First-principles data

TiTa6CrP8 [Cmm2], (111) surface, no spin; DFT (PBEsol); E_surf 2.4 J m-2
Mg3Zr9O2 [P321], (0001) surface; DFT (r2SCAN); E_surf 1.3 J m-2
Al3RuO6 (10-14) surface [R-3]; DFT (r2SCAN); E_surf 1.8 J m-2
Sr2HfSiO6 [Fm-3m], (110) surface; DFT (r2SCAN); E_surf 1.6 J m-2